DFT results

compound	system	functional	remark	result
molecule of N2 occupying an interstice in an amorphous oxide of In and Ga in the atomic ratio 1:2	Fermi level at the conduction band minimum, against N2 gas	hybrid DFT (HSE06)	a learned potential made the glass; not checked against measurements; without dispersion	standard deviation of the formation energy across sites adjacent to voids in charge state 0 0.40 eV
an interstitial N2 molecule in amorphous In-Zn oxide (In:Zn = 1:2)	Fermi level at the conduction band minimum, against N2 gas	DD-PBE0	a learned potential made the glass; not checked against measurements; without dispersion	standard deviation of the formation energy across sites adjacent to voids in charge state 0 0.49 eV
an interstitial H2 molecule in amorphous InGaZnO4	Fermi level at the conduction band minimum, against H2 gas	HSE06 (relaxed in HSE06)	a learned potential made the glass; not checked against measurements	std. dev. of E_form among sites neighboring voids where H2 does not dissociate (charge 0) 0.09 eV
one added water molecule (whole or as two hydroxyls) in amorphous In-Zn oxide (In:Zn = 1:5)	Fermi level at the conduction band minimum, against water vapour	DD-PBE0	a learned potential made the glass; not checked against measurements, and a related check on crystals missed; without dispersion	standard deviation over sites beside voids of the formation energy (charge 0, as two hydroxyls) 0.59 eV; standard deviation over sites beside voids of the formation energy (charge 0, as a whole molecule) 0.64 eV
interstitial molecular N2 in amorphous In-Ga-Zn-O with In:Ga:Zn of 1:1:2	Fermi level at the conduction band minimum, against N2 gas	hybrid DFT (HSE06)	a learned potential made the glass; not checked against measurements; without dispersion	standard deviation of the formation energy across sites adjacent to voids in charge state 0 0.48 eV
one added water molecule (whole or as two hydroxyls) in amorphous In-Ga-Zn oxide (In:Ga:Zn = 4:2:3)	Fermi level at the conduction band minimum, against water vapour	hybrid DFT (HSE06)	a learned potential made the glass; not checked against measurements, and a related check on crystals missed; without dispersion	standard deviation over sites beside voids of the formation energy (charge 0, as two hydroxyls) 0.34 eV; standard deviation over sites beside voids of the formation energy (charge 0, as a whole molecule) 0.21 eV
one extra H2O molecule (intact or dissociated into two OH groups) in amorphous In-Ga-Zn-O (In:Ga:Zn = 3:1:2)	Fermi level at the conduction band minimum, against water vapour	hybrid DFT (HSE06)	a learned potential made the glass; not checked against measurements, and a related check on crystals missed; without dispersion	standard deviation over sites beside voids of the formation energy (charge 0, as two hydroxyls) 0.46 eV; standard deviation over sites beside voids of the formation energy (charge 0, as a whole molecule) 0.23 eV
one extra H2O molecule (intact or dissociated into two OH groups) in amorphous In-Ga-Zn-O (In:Ga:Zn = 1:3:2)	Fermi level at the conduction band minimum, against water vapour	DFT (r2SCAN)	a learned potential made the glass; not checked against measurements, and a related check on crystals missed; without dispersion	standard deviation over sites beside voids of the formation energy (charge 0, as two hydroxyls) 0.28 eV; standard deviation over sites beside voids of the formation energy (charge 0, as a whole molecule) 0.20 eV
molecule of O2 occupying an interstice in an amorphous oxide of In and Zn in the atomic ratio 1:3	Fermi level at the conduction band minimum, against O2 gas	hybrid DFT (HSE06)	a learned potential made the glass; not checked against measurements, and a related check on crystals missed; without dispersion	standard deviation of the formation energy across sites adjacent to voids in charge state 0 0.46 eV; standard deviation of the formation energy across sites adjacent to voids in charge state -1 0.32 eV; standard deviation of the formation energy across sites adjacent to voids in charge state -2 0.21 eV
interstitial molecular H2 in amorphous In-Ga-Zn-O with In:Ga:Zn of 4:1:1	Fermi level at the conduction band minimum, against H2 gas	DFT (r2SCAN)	a learned potential made the glass; not checked against measurements	std. dev. of E_form among sites neighboring voids where H2 does not dissociate (charge 0) 0.16 eV
interstitial molecular H2 in amorphous In-Ga-Zn-O with In:Ga:Zn of 2:2:1	Fermi level at the conduction band minimum, against H2 gas	HISS	a learned potential made the glass; not checked against measurements	std. dev. of E_form among sites neighboring voids where H2 does not dissociate (charge 0) 0.13 eV
interstitial molecular O2 in amorphous In-Ga-Zn-O with In:Ga:Zn of 2:1:2	Fermi level at the conduction band minimum, against O2 gas	DD-PBE0	a learned potential made the glass; not checked against measurements, and a related check on crystals missed; without dispersion	standard deviation of the formation energy across sites adjacent to voids in charge state 0 0.43 eV; standard deviation of the formation energy across sites adjacent to voids in charge state -1 0.36 eV; standard deviation of the formation energy across sites adjacent to voids in charge state -2 0.32 eV
molecule of H2 occupying an interstice in an amorphous oxide of In and Ga in the atomic ratio 2:1	Fermi level at the conduction band minimum, against H2 gas	DFT (r2SCAN)	a learned potential made the glass; not checked against measurements	std. dev. of E_form among sites neighboring voids where H2 does not dissociate (charge 0) 0.11 eV
an interstitial H2 molecule in amorphous In-Ga-Zn oxide (In:Ga:Zn = 3:1:1)	Fermi level at the conduction band minimum, against H2 gas	HSE06 (relaxed in HSE06)	a learned potential made the glass; not checked against measurements	std. dev. of E_form among sites neighboring voids where H2 does not dissociate (charge 0) 0.10 eV
an interstitial O2 molecule in amorphous In-Ga-Zn oxide (In:Ga:Zn = 5:1:3)	Fermi level at the conduction band minimum, against O2 gas	DFT (r2SCAN)	a learned potential made the glass; not checked against measurements, and a related check on crystals missed; without dispersion	standard deviation of the formation energy across sites adjacent to voids in charge state 0 0.43 eV; standard deviation of the formation energy across sites adjacent to voids in charge state -1 0.26 eV; standard deviation of the formation energy across sites adjacent to voids in charge state -2 0.30 eV